Formula	Symmetry	Method	Result
CaNi2Ge2	I4/mmm	r2SCAN meta-GGA	bulk modulus 97 GPa
C₁₄H₁₆O₂Pd	C222₁, #20	r²SCAN+rVV10	formation energy -0.10 eV/atom
CsInF₄·2H₂O	C2/c, #15	r2SCAN meta-GGA	electron mass (at 9° from the normal to the ab plane) 0.53 m_e; electron mass (at 9° from a) 0.55 m_e; electron mass (along b) 0.61 m_e
Zr₂N₂Se	P6₃/mmc, #194	HSE06 hybrid DFT	calculated band gap 1.15 eV
Ca₃Cu₇Ag₂	R3̄m, #166	r2SCAN meta-GGA	plasma frequency 4.37 eV; rms Fermi velocity 5.93 ×10⁵ m/s; resistivity times mean free path 16.6 ×10⁻¹⁶ Ω m²; lowest plasma frequency 4.21 eV; highest plasma frequency 4.68 eV; resistivity times mean free path along best axis 15.8 ×10⁻¹⁶ Ω m²
VCu₆Zn₅	Cmmm, #65	r2SCAN meta-GGA	mean Bader basin volume (V) 10.9 Å³; mean Bader basin volume (Cu) 13.1 Å³; mean Bader basin volume (Zn) 12.4 Å³
ZnF₃	Pm3̄m, #221	r2SCAN meta-GGA	plasma frequency 3.52 eV; rms Fermi velocity 4.18 ×10⁵ m/s; resistivity times mean free path 16.7 ×10⁻¹⁶ Ω m²
In(IO3)3	R-3	r²SCAN+rVV10	gap slope with pressure -13.6 meV/GPa; calculated gap slope with log volume 0.55 eV; calculated least direct gap slope with log volume 0.31 eV; hydrostatic bulk modulus 40.4 GPa
MgTi₂FeIr₂Ga₂	P4̄m2, #115	r2SCAN meta-GGA	states at Fermi level with spin-orbit coupling 0.47 per eV per atom
CeTi₂O₅	P1̄, #2	r²SCAN+U	electron mass (along a) 1.8 m_e; electron mass (along b) 6.9 m_e
TiVIr2	P4/mmm	r2SCAN meta-GGA	formation energy -0.74 eV/atom
Rh₂TaSn	I4/mmm, #139	r2SCAN meta-GGA	formation energy -0.48 eV/atom